{"compound": "GaGeO3", "space_group": "P-31m", "system": "temperature: 300", "method": "HSE06 hybrid DFT", "lattice thermal conductivity along c at 300 K by the Boltzmann equation in HSE06 [W/(m K)]": 23.72}
{"compound": "Pt2HgPo3", "space_group": "P-3m1", "method": "vdW-DF3-opt2", "formation energy [eV/atom]": -0.2}
{"compound": "Ho6IrO12", "space_group": "R-3", "method": "r2SCAN meta-GGA", "remark": "4f moments left out; the magnetic order is undecided", "largest atomic moment [μB]": 1.23, "magnetisation [T]": 0.14, "lead of parallel spins over the best other order [meV per magnetic atom]": -3}
{"compound": "C15 LaIr2", "method": "r2SCAN meta-GGA", "shear modulus [GPa]": 68, "Young's modulus [GPa]": 182}
{"compound": "CaSc2O4", "space_group": "Pnma", "system": "temperature: 300, grain: 20, mass of: Sc, mass: 175.0", "method": "Boltzmann equation in r²SCAN, with Sc's mass set to 175", "mean lattice thermal conductivity at 300 K by the Boltzmann equation in r2SCAN, with one element's mass changed [W/(m K)]": 6.07, "lattice thermal conductivity in its best direction at 300 K by the Boltzmann equation in r2SCAN, with one element's mass changed [W/(m K)]": 10.47, "lattice thermal conductivity in its worst direction at 300 K by the Boltzmann equation in r2SCAN, with one element's mass changed [W/(m K)]": 3.79, "ratio of the best direction's lattice thermal conductivity to the worst's at 300 K by the Boltzmann equation in r2SCAN, with one element's mass changed": 2.76, "mean lattice thermal conductivity with one isotope of each element at 300 K by the Boltzmann equation in r2SCAN, with one element's mass changed [W/(m K)]": 6.09, "mean width of the phonons, as a share of their frequency, at 300 K by the Boltzmann equation in r2SCAN, with one element's mass changed [%]": 2.23}
{"compound": "RhCd2Pb", "space_group": "Fm-3m", "method": "r2SCAN meta-GGA", "volume [Å³/atom]": 21}
{"compound": "Nb2CP", "space_group": "P63/mmc", "system": "(10-10) facet", "method": "r2SCAN meta-GGA", "work function [eV]": 4.3}
{"compound": "LaRu2Si2", "space_group": "I4/mmm", "method": "DFT (PBEsol)", "shear modulus [GPa]": 78, "Young's modulus [GPa]": 197}
{"compound": "YHfPt6", "space_group": "P4/mmm", "method": "r2SCAN meta-GGA", "volume [Å³/atom]": 17}
{"compound": "Si2BAs", "space_group": "I-42d", "system": "(211) facet", "method": "r²SCAN+rVV10", "remark": "may be polar", "surface energy [J/m2]": 1.8}
{"compound": "BaHgIn", "space_group": "Imm2", "method": "r2SCAN meta-GGA", "volume [Å³/atom]": 32}
{"compound": "ThSbSe", "space_group": "P4/nmm", "method": "rev-vdW-DF2", "density [g/cm³]": 9.02, "energy above competing phases [meV/atom]": 10, "states at Fermi level [per eV per atom]": 0.51}
{"compound": "Fe5Ir", "space_group": "P-3m1", "method": "r2SCAN meta-GGA", "bulk modulus [GPa]": 202}
{"compound": "wurtzite AlN", "method": "GW (G₀W₀@r²SCAN)", "theoretical band gap [eV]": 6.4, "measured": "band gap = 6.2 eV (2H, 300 K)"}
{"compound": "SrCa2O3", "space_group": "P-3m1", "method": "Boltzmann equation in r²SCAN", "share of the lattice thermal conductivity that is tunnelling between modes at 300 K by the Boltzmann equation in r2SCAN [%]": 2.78, "ratio of the best direction's lattice thermal conductivity to the worst's at 300 K by the Boltzmann equation in r2SCAN": 1.15, "lattice thermal conductivity in its worst direction at 300 K by the Boltzmann equation in r2SCAN [W/(m K)]": 8.26, "mean width of the phonons, as a share of their frequency, at 300 K by the Boltzmann equation in r2SCAN [%]": 2.13, "mean lattice thermal conductivity in r2SCAN at 300 K [W/(m K)]": 9.09}
{"compound": "Sb3AsTe2", "space_group": "C2/c", "method": "r²SCAN+rVV10, for the best-conducting or the mean polarisation", "energy of the lowest plasmon for the best-conducting or the mean polarisation [eV]": 5.54}